PBEsol + Landauer transport run on Cu at the Σ3 (112)[1-10] symmetric tilt grain boundary (coherent twin) in bcc W, substituting for W, 2.71 solute atoms per nm² (remark: the same calculation in r2SCAN missed its lab check on pure metals' clean boundaries; may not be converged) finished: additional specific resistance due to the solute = 0.213 fΩ m², RA = 1.18 fΩ m², mean electron reflectance = 52.0 %, Landauer–Büttiker conductance per unit area = 0.4419 ×10¹⁵ S/m²
RPBE on rescaled r2SCAN geometries run on PtAl2 (Fm-3m), free-standing 0.49 nm thick (100) film, 3 atomic layers, both faces Al-terminated, 300 K, current along [001] (remark: not checked against measurements) finished: ballistic conductance per unit width for a Fermi level shift of -0.2 eV = 4.89 G₀/nm, ballistic conductance per unit width for a Fermi level shift of -0.1 eV = 4.98 G₀/nm, ballistic conductance per unit width for a Fermi level shift of +0.1 eV = 4.77 G₀/nm, ballistic conductance per unit width for a Fermi level shift of +0.2 eV = 4.69 G₀/nm
harmonic transition-state theory on r2SCAN+rVV10//rev-vdW-DF2 run on reaction (CH3)2NNH2* → N(CH3)2* + NH2* on Ir(111) precovered with 1.9 hfac per nm², 1.61 nm² cell, hfac: hexafluoroacetylacetonate (remark: the same calculation in rev-vdW-DF2 missed its lab check on clean surfaces' barriers; may be too fast, as any rise to the separated fragments isn't counted) finished: log10 of the forward rate coefficient in s⁻¹ at 200 °C = 9.4, log10 of the forward rate coefficient in s⁻¹ at 300 °C = 10.2, log10 of the forward rate coefficient in s⁻¹ at 400 °C = 10.8
rev-vdW-DF2//r2SCAN+rVV10 run on rearranged form of bare β-Si3N4(0001), after adsorbing 4.7 HF per nm², removal of one surface atom as NH3(g), 1.50 nm² cell (remark: not checked against measurements; a rebuilt layer, which a real surface needn't reach; an upper bound) finished: removal energy at the easiest site found, with any ligands taken from the surface = 5.45 eV
r2SCAN run on amorphous In-Zn oxide (In:Zn = 5:1), In atom (with a share of the trapped electrons; neighbours O at 2.11, 2.11, 2.14 and 2.18 Å; nearest metal Zn at 2.91 Å; 4.38 Å from the defect) at interstitial H (charge -1; as a hydroxyl; nearest metals Zn at 2.5 Å, Zn at 2.7 Å, In at 2.8 Å, In at 2.8 Å and In at 2.9 Å) (remark: not checked against measurements; a learned potential made the glass; it may ionize in a larger cell; metals trap two of the electrons, and in HSE06 such forms are almost never as stable as charge +1; without the cell's charged background, about 0.2 eV higher per unit of positive charge; with the core hole its sign may differ) finished: In 1s binding energy shift without final-state effects, relative to the In average in the defect-free film = 0.03 eV, initial-state chemical shift of the In 1s XPS binding energy from the same atom's defect-free value = 0.07 eV
r2SCAN run on nitrogen-vacancy–fluorine complex near the interface of Al2O3-capped Al0.25Ga0.75N(0001), d = 1.5 Å into Al0.25Ga0.75N, interface 1: Ga-polar Al0.25Ga0.75N(0001)/Al2O3 (remark: one site in one model; the defect moves or rebonds away from this site; a lower state of another sort isn't counted; not checked against measurements) finished: E_bind(F) referenced to F interstitial 5.1 Å deep in Al0.25Ga0.75N, E_F at valence-band maximum of Al0.25Ga0.75N, positive for binding = 4.10 eV
rev-vdW-DF2 on r2SCAN+rVV10 geometries run on Si-rich hydrogenated amorphous silicon nitride (a-SiN:H, 13 at.% H, Si52N56H16 supercell), reaction Si-H + HBr → Si-Br + H2 of one molecule with one Si-H bond, one site selected as typical, initial bond length 1.49 Å, attacked Si linked to 2 H and 2 N, leaving-group H to 1 Si (remark: barely checked against measurements; the glass is a bond-switching model; probably about 0.2 eV too low, to judge by coupled cluster on molecules) finished: transition state energy E_TS (referenced to the free gas and pristine glass) = 1.30 eV, activation energy relative to the molecule's lowest-energy state next to the bond = 0.26 eV
r2SCAN run on interstitial carbon near the 4H-SiC(11-20)/SiO2 interface, in amorphous SiO2, 4.7 Å from interface 1, coordinated by 2 O and 1 Si in charge state +2 and by 1 O and 2 Si in charge state -2 (remark: one site in one model; includes a wider rearrangement of the stack; not converged with the cell's size; its depth differs with its charge; the same calculation in HSE06 missed its lab check) finished: (0/-1) charge transition level above the VBM of 4H-SiC = 2.13 eV
ωB97M-V/SMD//B3LYP-D4 with no outer waters run on Ce(C10H12N2O8)(OH)²⁻ ion in water solution, roughly pentagonal bipyramidal, doublet, ligand bound by 2 amine N and 4 carboxyl O; ligand, in any protonation state: ethylenediaminetetraacetate finished: energy of the highest occupied molecular orbital = -7.805 eV, lowest unoccupied MO energy (orbital may be spatially diffuse) = 0.714 eV, gas-to-solution transfer energy (continuum solvent model) = -763.2 kJ/mol, molecular dipole moment referenced to the center of mass = 12.42 D
DD-PBE0 on HSE06 geometries run on wurtzite GaN (P63mc), Mn on Ga's site next to interstitial Be, charge +2, spin 2, about Cs symmetry, nucleus: Ga with 4 N at 1.92 to 1.95 Å, 3.24 Å from the atom with the most spin, mean of 2 alike finished: Voronoi spin population of the atom = 0.013 electrons
r2SCAN+rVV10 run on parallel bilayer of GaSe-type AlS on PtS2 in AbC CaaC stacking, atomic planes listed from the bottom, A/B/C for anions, layers strained to share one in-plane unit cell (remark: not checked against measurements) finished: energy relative to AbC AbbA stacking = 66.75 meV per unit cell, perpendicular distance between facing atomic planes of neighbouring layers = 3.785 Å, potential step ΔV (upper minus lower vacuum) = 63.4 mV
r2SCAN on HSE06 geometries run on wurtzite AlN (P63mc), Sc on Al's site next to a vacancy of Al, charge 0, spin 3/2, about Cs symmetry, nucleus: N with 2 Al at 1.83 Å and 1 Sc at 2.00 Å, 3.23 Å from the atom with the most spin finished: quadrupolar coupling constant C_Q for nitrogen-14 = 3.47 MHz, Voronoi spin population of the atom = 0.447 electrons
transition-state theory on rev-vdW-DF2//r2SCAN+rVV10 run on Al(111) clean surface, reaction Et* → CH2=CH2* + H* (ligand's decomposition on a metal; following C2H6 → Et* + H), slab model with a 1.10 nm² lateral cell finished: log k (base 10, s⁻¹), 100 °C = -4.6, log k (base 10, s⁻¹), 200 °C = -0.9, log k (base 10, s⁻¹), 300 °C = 1.6, log k (base 10, s⁻¹), 400 °C = 3.3
rev-vdW-DF2 run on clean Mo(110) surface, band of the umbrella of CH3 bonded to C (one mode per cell) at the reacting site after the step Pt(MeCp)Me3 → Pt(MeCp)Me2* + Me*, computational cell 1.1 nm² in area (remark: such values missed their lab check in r2SCAN+rVV10; other bonds also changed, which the equation doesn't show; the product may have lower forms) finished: ν̃_harm = 1345 cm^-1
PBEsol on HSE06 geometries run on alpha-Al2O3 (R-3c), nearest-neighbor Ca_Al–C_O pair, charge 0, spin 1/2, about C1 symmetry, nucleus: Al with 5 O at 1.85 to 1.99 Å and 1 C at 2.14 Å, 2.14 Å from the atom with the most spin (remark: this charge is never the stable one) finished: e²qQ/h of ²⁷Al = -3.09 MHz, Voronoi spin population of the atom = 0.049 electrons
rev-vdW-DF2 run on dissociation of adsorbed CH3C(C)NH2 into adsorbed CH3C(C)NH and H on Pt(111) (remark: not checked against measurements) finished: surface reaction energy ΔE, each adsorbate in its own cell = 0.56 eV